Computed values

diamond cubic Si [Fd-3m], H_{i}–Zn_{Si} center, charge 0, spin 1/2, about C1 symmetry, nucleus: Si with 4 Si at 2.36 to 2.37 Å, 3.76 Å from the atom with the most spin by HSE06 (remark: probably depends on the cell's size; the isotropic part lacks core polarization) => weakest principal silicon-29 hyperfine coupling -4.86 MHz, middle principal silicon-29 HFC value by magnitude -5.41 MHz, ²⁹Si HF tensor principal value Aii (largest in magnitude) -18.9 MHz
β-SiC, V_{Si}–O_{C} center, 3C polytype, charge -1, spin 1/2, about Cs symmetry, nucleus: Si with 4 C at 1.88 to 1.89 Å, 4.63 Å from the atom with the most spin, mean of 2 alike by HSE06 (remark: the isotropic part lacks core polarization) => weakest principal silicon-29 hyperfine coupling -4.13 MHz, middle principal silicon-29 HFC value by magnitude -4.35 MHz, ²⁹Si HF tensor principal value Aii (largest in magnitude) -7.56 MHz
low quartz (SiO2), N_{O}–Mg_{Si} center, charge -1, spin 1, about C1 symmetry, nucleus: Si with 3 O at 1.60 Å and 1 N at 1.76 Å, 1.76 Å from the atom with the most spin by HSE06 (remark: the isotropic part lacks core polarization) => weakest principal silicon-29 hyperfine coupling 31.4 MHz, middle principal silicon-29 HFC value by magnitude 33.3 MHz, ²⁹Si HF tensor principal value Aii (largest in magnitude) 33.8 MHz